Simulation summary

compound  symmetry  theory  result
SrZn(SeO3)2  P21/c  r2SCAN  field gradient Vzz (Sr) -2.80 ×10²¹ V/m²; field gradient's asymmetry (Sr) 0.37; quadrupole coupling size (Sr) 20.6 MHz; highest NQR line (Sr) 3.40 MHz; field gradient Vzz (Zn) -4.21 ×10²¹ V/m²; field gradient's asymmetry (Zn) 0.94
orthorhombic As2AuSn3  Immm  r2SCAN  unscreened plasma energy of free electrons 6.63 eV; least unscreened plasma energy over polarisations 6.03 eV; lowest plasmon 15.22 eV; plasmonic quality −ε1/ε2 at 633 nm 0.97; sunlight absorbed by an opaque piece 21 %; daylight through a 10 nm film 13 %
Ba2NiPaO6  Fm-3m  HSE06  calculated band gap 0.00 eV
orthorhombic Ga5MgPd2  Immm  r2SCAN  width of hyperbolic range 0.00 eV; mean interband ε2 from 800 to 2500 nm 46
monoclinic Ba2MoO6Sr  P2_1/c  r2SCAN  hole mass (at 14° from c) 3.2 m_e; hole mass (at 14° from the normal to the bc plane) 9.1 m_e; hole mass (along b) 9.4 m_e
tetragonal Ga5LaRh  P4/mmm  r2SCAN  electrons per atom (filled shells, Ga 4s) 1.1; band centre from the Fermi level (filled shells, Ga 4s) -6.23 eV; electrons per atom (filled shells, Ga 4p) 1.9; band centre from the Fermi level (filled shells, Ga 4p) -3.31 eV
tetragonal CaCoMnP2  I-4m2  r2SCAN  interband ε2 (0.5 eV) 34; interband ε2 (0.75 eV) 25; interband ε2 (1 eV) 20; interband ε2 (1.25 eV) 17; interband ε2 (1.5 eV) 17; interband ε2 (2 eV) 15
Ti6MoCo  I4/mmm  r2SCAN  mean Bader charge (Ti) 0.51 e; mean Bader charge (Mo) -1.56 e; mean Bader charge (Co) -1.51 e
orthorhombic O3Pb2  Pnma  r2SCAN  electrons per atom (filled shells, Pb 6s) 1.4; band centre from the valence band top (filled shells, Pb 6s) -6.28 eV; electrons per atom (filled shells, Pb 6p) 0.9; band centre from the valence band top (filled shells, Pb 6p) -3.46 eV; electrons per atom (filled shells, O 2p) 4.9; band centre from the valence band top (filled shells, O 2p) -2.39 eV
monoclinic AgBe2Cl6Na  C2/c  r2SCAN shifted to the HSE06 gap  onset of direct absorption at 1 per μm 5.76 eV; calculated onset above band gap 0.54 eV; onset of direct absorption at 10 per μm 7.08 eV; direct absorption at 589 nm 0.00 per μm; efficiency of an ideal solar cell 0.5 μm thick by direct absorption 0.0 %
tetragonal CuMg3Y  I4mm  r2SCAN  interband ε2 (0.5 eV) 80; interband ε2 (0.75 eV) 33; interband ε2 (1 eV) 30; interband ε2 (1.25 eV) 16; interband ε2 (1.5 eV) 12; interband ε2 (2 eV) 15
monoclinic Ag5F8In  C2/m  r2SCAN  nearest neighbours (In–F) 2.09 Å; nearest neighbours (Ag–F) 2.32 Å
LaPdAuZn  R3m  r2SCAN  field gradient Vzz (La) -7.36 ×10²¹ V/m²; field gradient's asymmetry (La) 0.00; quadrupole coupling size (La) 36.7 MHz; highest NQR line (La) 7.86 MHz; field gradient Vzz (Pd) 8.75 ×10²¹ V/m²; field gradient's asymmetry (Pd) 0.00
hexagonal BCePt2  P6_222  r2SCAN  states at the Fermi level per eV per atom of its element (Ce 5d) 0.37; states at the Fermi level per eV per atom of its element (Ce 4f) 0.51; states at the Fermi level per eV per atom of its element (Pt 5d) 0.11; states at the Fermi level per eV per atom of its element (B 2p) 0.17
tetragonal CoFeSe2  P-4m2  r2SCAN+rVV10  distance to the next valence band of its spin 0.20 eV
Na3N  Pnma  HSE06  calculated band gap 0.00 eV